First-principles data

La2Pt6Zn (P-3m1) | HSE06 | calculated band gap E_g: 0.00 eV
La2CoPtO6 (P21/c), (010) surface, 5.8 Å film | HISS | calculated band gap E_g: 1.91 eV
AsLaSbY (R3m), (112̄0) facet, thickness t = 6.5 Å | HSE06 | calculated band gap E_g: 0.22 eV
strontium tellurate, (100) film, ~8 Å thick, outermost O replaced by S | PBEsol | calculated band gap E_g: 0.00 eV